DFT results

Formula; Symmetry; Case; Theory; Result
rhombohedral AlVO₃; R3̄; -; r2SCAN+U; "spin-spiral stabilization energy relative to the most stable collinear configuration 0.0 meV per magnetic atom; fraction of the spin-twist energy cost canceled by competing exchange interactions 30 %; canting angle from collinear alignment of the spin spiral's closest spins that rotate relative to each other 0.00 deg; spin-spiral rotation angle per unit length 0 ° per nm"
hexagonal Ti₂CuBe₃; P6₃/mmc; (0001) surface; DFT (r2SCAN); E_surf 2.43 J m-2